Computed values

PBEsol run on Rh2Sn (Pnma), Ga substituting for Sn, 1 in 8 finished: density of states within about 0.4 eV of the Fermi level = 0.736 states/eV per atom
r2SCAN run on ordered Zr0.75Ti0.25N (#123), C_N (next to 1 Ti and 5 Zr), on 1 of 16 sublattice sites finished: density of states within about 0.4 eV of the Fermi level = 0.358 states/eV per atom